Computed values

- tin-doped diamond (Fd-3m, 1.56% of C sites substituted, 2.8×10²¹ cm⁻³), periodically repeated neutral dopants, lattice constants fixed at the undoped r2SCAN values, no SOC: HSE06 on r2SCAN geometries (remark: not checked against measurements; other states lie between the host-like edges) energy separation of filled and empty bands in the doped crystal at the calculated k-points 4.645 eV
- P63mc 4H-SiC with 6.25% S occupancy of the Si sublattice (3.0×10²¹ cm⁻³), charge-neutral periodic doping, quasicubic site bonded to 4 carbon atoms, cell fixed to the undoped r2SCAN lattice, dopant site symmetry m, no spin-orbit interaction: TASK on r2SCAN geometries (remark: not checked against measurements; other states lie between the host-like edges) energy separation of filled and empty bands in the doped crystal at the calculated k-points 0.596 eV